First-principles data

Task: estimate the HSE06 ΔSCF result for a Si atom (bonded to 1 H at 1.60 Å and 3 Si at 2.35 to 2.36 Å; bonded to the added H; 8.5 Å into the Si from the interface) at interstitial H (charge +1; 8.2 Å into the Si from the interface) in a stack of SiO2 on Si(001) under 1.5% biaxial tension (remark: atoms' shifts narrowly missed their lab check; one small model of the interface; the frozen core made Si's shifts 12% too large in test molecules).
Answer: Si 2p binding energy shift with respect to the same atom without the defect 1.09 eV

Q: What does HSE06 ΔSCF on r2SCAN geometries give for the C interstitial paired with the F interstitial (Cᵢ–Fᵢ) in diamond cubic silicon (Fd-3m) (charge -1, atom: Si with 1 F at 1.67 Å, 1 C at 1.76 Å and 2 Si at 2.31 to 2.32 Å, 1.7 Å from the defect) (remark: such values missed their lab check; one k-point can split like atoms by about 0.3 eV; the frozen core may make Si's shifts 10 to 20% too large)?
A: The Si 2p core-level binding energy shift from the defect-free crystal is 0.22 eV.

Q: What does HSE06 ΔSCF give for a Si atom (bonded to 4 C at 1.88 to 1.94 Å; 2.1 Å from the defect's centre; 3.1 Å into the 4H-SiC from the interface at the Si face (0001) of 4H-SiC) at interstitial H (charge +1; 4.5 Å into the 4H-SiC from the interface at the Si face (0001) of 4H-SiC) in a stack of 4H-SiC substrate with its polar faces covered by nitrided SiO₂ (remark: atoms' shifts narrowly missed their lab check; one small model of the interface; the frozen core made Si's shifts 12% too large in test molecules)?
A: The Si 2p core-level shift relative to the mean binding energy inside defect-free 4H-SiC is 0.86 eV.